First-principles data

Q: What does MACE-MPA-0 (machine-learned potential) give for ordered Sc0.5Al0.5N (P-4m2)?
A: The ΔE_mix vs. F-43m AlN and F-43m ScN is 115.9 meV per atom.